We ran r²SCAN on Zr2RhZn (Amm2, No. 38) and found that its ε1 at 633 nm is -4.3 and its absorptive part ε2 of the complex permittivity for 633 nm light is 22. When Ac2Al3Si (Pmm2, No. 25) is calculated with r²SCAN, the ε1 at 633 nm is 1.1 and the absorptive part ε2 of the complex permittivity for 633 nm light is 19. When V2Mo6Cr (P-3m1, No. 164) is calculated with r²SCAN, the ε1 at 633 nm is -0.64 and the absorptive part ε2 of the complex permittivity for 633 nm light is 30. We ran r²SCAN+rVV10 on InZr4S8 (R-3m) and found that its ε1 at 633 nm is 8.2 and its absorptive part ε2 of the complex permittivity for 633 nm light is 3.3.